Crystal	Symmetry	Functional	Remark	E_form [eV atom⁻¹]
CsOsF6	R-3m, no. 166	r2SCAN+D3(BJ)	-	-2.43
Cu2TeI3Br3	P1, no. 1	rVV10	-	-0.51
SrCoSi6	P4/mmm, no. 123	vdW-DF2	-	0.08
Zr3Si3N8	R-3m, no. 166	vdW-DF3-opt2	-	-1.15
HfZrSnSe6	R3, no. 146	DFT-PBEsol	doubtful: it includes the strain energy of another functional's geometry	-0.93
Ag2GaO4	I41/a, no. 88	DFT (LDA)	doubtful: it includes the strain energy of another functional's geometry	-0.75
Na2Ga2OSe3	C2, no. 5	DFT (r2SCAN)	-	-1.24
Ta2W2O11	R-3m, no. 166	rVV10	-	-2.63
ZnIn4P4S	R3m	optB88-vdW	doubtful: it includes the strain energy of another functional's geometry	-0.33
RePt5	Cmmm	WC	doubtful: it includes the strain energy of another functional's geometry	-0.04
MgGa2HfO6	R3, no. 146	hybrid DFT (HSE06)	doubtful: it includes the strain energy of another functional's geometry	-2.63
ZnGa2SSe3	P1, no. 1	DFT-PBEsol	-	-0.65
CdSiF6	R-3, no. 148	PET-MAD-S 1.6 (machine-learned potential)	-	-3.10
NaScS2	R3m	RPA@r2SCAN	-	-2.07
Ba2RuTaO6	Fm-3m, no. 225	DFT (r2SCAN)	-	-2.75
Pb3SSe2	C2/c, no. 15	r2SCAN+rVV10	-	-0.69